RPBE//rev-vdW-DF2 run on decomposition of adsorbed CNH to adsorbed NH and adsorbed atomic carbon on Ni/Si-terminated NiSi(111) (remark: not checked against measurements; the surface itself rearranges) finished: energy of reaction with all species adsorbed separately = -0.38 eV
r²SCAN-D4//ωB97X-D3(BJ) run on gas-phase dissociation BCl2(OSiMe3) → BCl(OSiMe3) + Cl (remark: not checked against measurements) finished: bond dissociation energy D_0 = 5.02 eV
PBE0-D3(BJ) on r²SCAN+rVV10 geometries run on a-SiC:H with 42 at.% H (modeled as Si40C44H60), reaction Si-Si + HCl → Si-Cl + H-Si of one molecule with one Si-Si bond, mean over 3 typical bonds (remark: the same calculation in r2SCAN+rVV10 missed its lab check on reaction energies; the glass is a bond-switching model; many such bonds gave no path) finished: product-state energy with the free molecule plus empty glass as the zero of energy (negative = more stable) = 0.10 eV
r²SCAN-D4//ωB97X-D3(BJ) run on the gas-phase dissociative electron attachment e⁻ + AlHI2 → AlHI⁻ + I (remark: not checked against measurements) finished: 0 K thermochemical threshold energy = 1.73 eV
B3LYP-D4/C-PCM run on second intermediate in the aqueous cleavage of the Ge-H bond of Ge(OH)3-H by OH⁻, 3 further explicit waters, etchant at 1 mol/L, associative path; at this point: with the bond broken and a new group on the center finished: length of the Ge–H bond to the leaving group = 4.264 Å
GGA-PBEsol run on Te-doped polar orthorhombic HfO2 (Pca2₁) with Te on 12.5% of cation sites, stress-free, one quasi-random Hf28Te4O64 cell, uniform polarization reversal with oxygen crossing the cation planes, through Pbcm (remark: not checked against measurements) finished: ferroelectric switching barrier = 176.1 meV per formula unit, end-point energy difference of the switching path (final minus initial) at fixed dopant arrangement = -0.6 meV per formula unit, c-axis spontaneous polarization, half the polarization change on switching = 75.0 μC/cm²
HSE06 ΔSCF on r²SCAN geometries run on amorphous In-Ga-O with In:Ga = 1:1, O atom (neighbours Ga at 1.84 Å (which has 4 O), Ga at 1.92 Å (4 O), In at 2.09 Å (5 O); 2.4 Å from the defect) at an O vacancy (charge +2; the missing O was bonded to 2 In and 1 Ga; nearest metals In at 2.2 Å, In at 2.2 Å, Ga at 2.3 Å, Ga at 3.5 Å and Ga at 3.5 Å) (remark: not checked against measurements; a learned potential made the glass; without the cell's charged background, about 0.2 eV higher per unit of positive charge) finished: O 1s core-level binding energy shift relative to the O average in the defect-free film = 1.11 eV
r²SCAN+rVV10 run on bare a-InGaZnO4, C atom (bonded to O, and to O and Ga of the surface) of intact adsorbed CO, coverage 0.86 per nm² (remark: one small patch, and a learned potential made the glass; a bond of the surface opens) finished: internuclear distance of the carbon-oxygen bond = 1.20 Å, length of the C-O bond to the substrate = 1.34 Å, length of the C-Ga bond to the substrate = 2.03 Å, vertical offset Δz from the highest non-H atom of the pre-adsorption surface = 0.1 Å
transition-state theory on rev-vdW-DF2//r²SCAN+rVV10 run on bare Mo(110) surface, MoOCl4 adsorbed on a full inhibitor layer of butanethiol (bound by BuSH → C4H9S* + ½ H2; 5.9 per nm²), less one molecule per cell,, 1.54 nm² cell, gas at 10 Pa (remark: not checked against measurements; its electronic state is in doubt; the inhibitors move aside, over an unknown barrier; with estimated vibrations) finished: log10 of the equilibrium fractional coverage by the intact molecule at 400 °C, ignoring reactions = 0.0
PBEsol on rescaled r²SCAN geometries run on Cu (space group Fm-3m), free-standing 1.07 nm thick (100) film, 6 atomic layers, with 7.8 H atoms/nm² adsorbed in an ordered layer on the top face, 300 K, current along [001] (remark: not checked against measurements) finished: Sharvin conductance per width GSh/W at a Fermi-level offset of -0.2 eV = 9.02 G₀/nm, Sharvin conductance per width GSh/W at a Fermi-level offset of -0.1 eV = 9.08 G₀/nm, Sharvin conductance per width GSh/W at a Fermi-level offset of +0.1 eV = 10.9 G₀/nm, Sharvin conductance per width GSh/W at a Fermi-level offset of +0.2 eV = 10.8 G₀/nm
ωB97M-V//ωB97X-D3(BJ) run on gaseous Co(acac), name: (acetylacetonato)cobalt finished: Co(3d) character of the hole left by vertical ionisation = 79 %, Co(4s) character of the hole left by vertical ionisation = 18 %, RMS radius of the orbital vacated by vertical ionization = 1.1 Å
PBEsol ΔSCF on r²SCAN+rVV10 geometries run on F/a-Al2O3 at 7.2 F atoms nm⁻², C atom (bonded to O and Co; C-O 1.18 Å, C-Co 1.67 Å) of intact adsorbed CoCp(CO)2, coverage 0.90 per nm² (remark: its lab check passed, but had no case like this; one small patch, and a learned potential made the glass; the surface is metastable, as it has a lower form; a bond of the surface opens) finished: C 1s XPS peak position on a binding-energy scale zeroed at the adsorbate-free surface's vacuum level and calibrated with one measured line = 293.47 eV
r²SCAN run on W substituting for Ir at the Σ5 (310)[001] symmetric tilt grain boundary in IrAl with the CsCl structure, most stable site, one solute atom per 0.85 nm² finished: closest W-Al separation at the solute atom = 2.68 Å, closest W-Ir separation at the solute atom = 2.82 Å, q_Bader of the W solute = -0.55 e, Hirshfeld-partitioned magnetic moment of solute W = 0.00 Bohr magnetons, V_Voronoi of the W solute = 16.2 Å³
ωB97M-V//ωB97X-D3(BJ) run on gas-phase ion-pair formation e⁻ + GeCl4(NMe3) → GeCl3(NMe3)⁺ + Cl⁻ + e⁻ (remark: not checked against measurements) finished: 0 K thermochemical threshold energy = 5.54 eV
r²SCAN run on an extra V atom in amorphous SiO2, charge +2, Fermi level at mid-gap, mean over cells' lowest sites (remark: not checked against measurements; a learned potential made the glass) finished: insertion energy relative to bulk V = 2.02 eV, formation energy with μ_V set to the energy of an isolated V atom = -2.63 eV
transition-state theory on r²SCAN+rVV10 run on methylated amorphous SiO2 (a model of SiOCH), with 2.8 Si-CH3 and 1.4 OH per nm², tricarbonyl(trimethylenemethane)ruthenium adsorbed on a full inhibitor layer of pivalic acid (bound by tBuCOOH + OH* → C5H9O2* + H2O; 0.7 per nm²), 1.45 nm² cell (remark: not checked against measurements; one patch of a glass that a learned potential made; the slab may have a lower form; with estimated vibrations) finished: base-10 logarithm of the rate constant for desorption of the intact molecule in s⁻¹ at 150 °C = 12.3
HSE run on monoclinic P21/c Hf0.5Zr0.5O2 with 12.5% of the cation sites substituted by V and 3.12% left vacant for charge compensation, stress-free, one quasi-random Zr14Hf13V4O64 cell (remark: not checked against measurements) finished: computed band-gap energy (counting any defect levels) = 3.78 eV
harmonic transition-state theory on optB88-vdW//rev-vdW-DF2 run on the reaction N2H4* → NH2NH* + H* on Ru(0001) precovered with 1.9 acac per nm², 1.59 nm² cell, acac: acetylacetonate (remark: the same calculation in rev-vdW-DF2 missed its lab check on clean surfaces' barriers; the barrier may be far too high, as the path may not begin at the reactant's lowest pose; any barrier to entering the layer is left out) finished: log10 of the unblocked reaction probability per gas-surface encounter at 300 °C (no blocking by the layer) = 0.0
r²SCAN+rVV10 run on clean strained-Si (001) surface (2×1, −3.0% in-plane strain), reaction Ge (second layer) + Si (top layer) → Ge (top layer) + Si (second layer) (direct exchange between the top two layers; the two bonded atoms swap places directly, with no adatom or vacancy to help), 2.22 nm² cell (remark: a bare dimer is flat rather than buckled in some state) finished: zero-point energy difference between transition state and initial state = -0.05 eV, zero-point energy correction to the reaction energy = 0.00 eV
r²SCAN+rVV10 run on freestanding (001)-oriented monoclinic HfO2 (P21/c) thin film with a thickness of 6 cation layers, with 1 HF taken up on each face per 26 Å² cell (remark: not checked against measurements) finished: ECoN in cation layer 1 from the surface (mean of both sides) = 6.2, ECoN in cation layer 2 from the surface (mean of both sides) = 6.7, ECoN in cation layer 3 from the surface (mean of both sides) = 6.7
r²SCAN run on wurtzite GaN, point defect Rh_i, net spin 2 μB at charge +1 and 1 μB at charge 0 (remark: the carrier changes its orbital on the way; one vibration describes it poorly; from an extrapolated curve; such barriers missed their lab check, and real ones can be far lower) finished: Eb,n (classical, CC diagram, q = +1 before capture) = 0.41 eV, classical barrier for hole capture at charge state 0 (configuration-coordinate diagram) = 0.39 eV
GGA-PBEsol run on TiSi2 (space group Fddd), carbon atoms randomly occupying silicon lattice sites, 6.2 per 100 lattice sites, or 9% of the Si sites finished: typical C–C NN distance = 3.31 Å, typical separation of C from its nearest Ti neighbour = 2.29 Å, typical separation of C from its nearest Si neighbour = 2.08 Å, typical Ti–Ti NN distance = 3.01 Å, typical separation of Ti from its nearest Si neighbour = 2.50 Å, typical Si–Si NN distance = 2.49 Å
CCSD(T)//ωB97X-D3(BJ) run on the gas-phase dissociative electron attachment e⁻ + SiHMe → SiMe⁻ + H (remark: not checked against measurements) finished: 0 K thermochemical threshold energy = 2.39 eV
r²SCAN+rVV10 run on amorphous H12Si108 (a-Si:H, 10 at.% H), one HCl molecule, at one cell's lowest site, centred 2.2 Å from the nearest atom of the undisturbed glass, closest contact H to H 2.34 Å, at rest (remark: a learned potential made the glass; for the intact gas, which may also react with the glass) finished: highest harmonic frequency from the guest-only partial Hessian = 2430 cm⁻¹, 2nd highest harmonic frequency from the guest-only partial Hessian = 320 cm⁻¹, 3rd highest harmonic eigenfrequency of the guest with the glass immobilised = 280 cm⁻¹, harmonic wavenumber ν̃ of the 4th highest guest mode in a rigid glass matrix = 170 cm⁻¹, harmonic wavenumber ν̃ of the 5th highest guest mode in a rigid glass matrix = 100 cm⁻¹, harmonic wavenumber ν̃ of the 6th highest guest mode in a rigid glass matrix = 80 cm⁻¹
r²SCAN run on added Rh atom in a-HfSiO4, charge +2, mean over cells' lowest sites (remark: this method missed its lab check; a learned potential made the glass) finished: distance between Rh and the closest atom = 2.03 Å
PBEsol + Boltzmann transport with a constant mean free path run on Li2AgIn (space group F-43m), r2SCAN structure (remark: the same calculation in r2SCAN missed its lab check) finished: normal Hall coefficient at 295 K (low field, negative for n-type conduction) = 0.659 ×10⁻¹⁰ m³/C
HSE06 on r²SCAN+rVV10 geometries run on La in place of Hf paired with a vacancy of O at the 180° domain wall on (100) in polar orthorhombic (Pca21) Hf0.5Zr0.5O2, with the tetragonal pattern reversed and the polar layers in register, cations ordered in planes that alternate along c, charge +1, defect at (0, 0, 0) and (-0.25, -0.25, -0.25) of the non-polar parent's cell, 3-fold O site, one defect per 51 Å² of wall (remark: not checked against measurements; the defect changes its form as the wall passes; uncorrected for its images' field, which can attract the wall) finished: absolute difference in defect energy between the two domains = 1.490 eV
transition-state theory on r²SCAN+rVV10 run on TiN(100) (clean surface), tetrakis(dimethylamido)zirconium adsorbed on a full inhibitor layer of acetic acid (bound by AcOH → C2H3O2* + ½ H2; 5.6 per nm²), less one molecule per cell,, 1.78 nm² cell (remark: not checked against measurements; its electronic state is in doubt; with estimated vibrations) finished: activation energy of non-dissociative desorption at 250 °C (Arrhenius) = 1.11 eV, log10 of the desorption prefactor of the molecularly adsorbed species in s⁻¹ at 250 °C = 19.0, base-10 logarithm of the rate constant for desorption of the intact molecule in s⁻¹ at 150 °C = 5.7, base-10 logarithm of the rate constant for desorption of the intact molecule in s⁻¹ at 250 °C = 8.3, base-10 logarithm of the rate constant for desorption of the intact molecule in s⁻¹ at 350 °C = 10.0
PBE0-D3(BJ)//ωB97X-D3(BJ) run on gas-phase dissociative ionization e⁻ + Ru(PhEt)(C4H6) → Ru(C4H6) + PhEt⁺ + 2 e⁻, PhEt: ethylbenzene, ligand: butadiene (remark: not checked against measurements) finished: 0 K thermochemical threshold energy = 11.59 eV
r²SCAN+rVV10 run on an O vacancy near the interface of amorphous HfO2 on monolayer WS2, 4.2 Å into the amorphous HfO2 from interface 1, at a site bonded to 3 Hf, Fermi level at the VBM of monolayer WS2, against O2 molecules (remark: one site in one model; a lower structure may be missing; not checked against measurements) finished: ΔHf (q = +2) = 2.44 eV
CCSD(T)//ωB97X-D3(BJ) run on the gas-phase dissociative electron attachment e⁻ + Si(O)HBr → SiOBr⁻ + H (remark: not checked against measurements) finished: 0 K thermochemical threshold energy = 0.20 eV
HSE06 (relaxed in HSE06) run on interstitial O2 in a-InGaZnO with In:Ga:Zn = 1:1:4, at a site beside a void where it rests at charge 0 as a triplet O2 molecule, with O bonded to no metal, and O bonded to Zn at 2.30 Å, Fermi level at the conduction band minimum, against O2 gas (remark: a learned potential made the glass; not checked against measurements, and a related check on crystals missed; without dispersion; one site in one model) finished: charged-state formation energy (q = -1) = 0.47 eV